First-principles data

Task: estimate the r2SCAN result for Ni15PdGe4 (space group P4/mmm).
Answer: ⟨V_Bader⟩(Ni) 10.6 Å³, ⟨V_Bader⟩(Pd) 14.4 Å³ and ⟨V_Bader⟩(Ge) 12.4 Å³